At the transition-state theory on optB88-vdW//r2SCAN+rVV10 level, MoCl5 adsorbed on a full inhibitor layer of ethanol (bound by EtOH → C2H5O* + ½ H2; 6.7 per nm²) on clean TiN(100) (in-plane cell area 1.78 nm²) (remark: not checked against measurements; each molecule is taken to wait as the bound ion; the adsorbed precursor is ionized, so this holds only at about one per cell; with estimated vibrations) shows an Arrhenius E_des for intact molecular desorption at 400 °C of 1.34 eV, a lg(k_des/s⁻¹), molecular desorption, T = 250 °C of 3.9, a lg(k_des/s⁻¹), molecular desorption, T = 400 °C of 6.8 and a lg(k_des/s⁻¹), molecular desorption, T = 550 °C of 8.6.

At the transition-state theory on rev-vdW-DF2//r2SCAN+rVV10 level, tetrakis(dimethylamido)hafnium adsorbed on a full inhibitor layer of trimethoxy(propyl)silane (bound by Si(nPr)(OMe)3 → SiC6H15O3* + ½ H2; 1.9 per nm²), less one molecule per cell, on pristine Ru(0001) (in-plane cell area 1.57 nm²) (remark: not checked against measurements; with estimated vibrations) shows an Arrhenius E_des for intact molecular desorption at 250 °C of 1.50 eV, a lg(k_des/s⁻¹), molecular desorption, T = 150 °C of 5.6, a lg(k_des/s⁻¹), molecular desorption, T = 250 °C of 9.1 and a lg(k_des/s⁻¹), molecular desorption, T = 350 °C of 11.4.

At the transition-state theory on ωB97M-V//r2SCAN+rVV10 level, FC6H4NH2 adsorbed on amorphous SiO2 film surface with an areal OH density of 4.1/nm² (in-plane cell area 1.45 nm²) (remark: not checked against measurements; one patch of a glass that a learned potential made; the slab has a lower form) shows an Arrhenius E_des for intact molecular desorption at 250 °C of 1.06 eV, a lg(k_des/s⁻¹), molecular desorption, T = 150 °C of 5.7, a lg(k_des/s⁻¹), molecular desorption, T = 250 °C of 8.1, a lg(k_des/s⁻¹), molecular desorption, T = 350 °C of 9.8 and a lg(k_des/s⁻¹), molecular desorption, T = 450 °C of 10.9.

According to transition-state theory on r2SCAN+rVV10, B2H6 adsorbed on non-crystalline Si3N4 with 4.3 surface NH2 and 4.3 surface NH per square nanometer (in-plane cell area 1.16 nm²) (remark: not checked against measurements; one patch of a glass that a learned potential made; the slab has a lower form) has an Arrhenius E_des for intact molecular desorption at 250 °C of 0.29 eV, a lg(A/s⁻¹) for desorption of the undissociated molecule, T = 250 °C of 14.8, a lg(k_des/s⁻¹), molecular desorption, T = 150 °C of 11.3, a lg(k_des/s⁻¹), molecular desorption, T = 250 °C of 12.0, a lg(k_des/s⁻¹), molecular desorption, T = 350 °C of 12.4 and a lg(k_des/s⁻¹), molecular desorption, T = 450 °C of 12.7.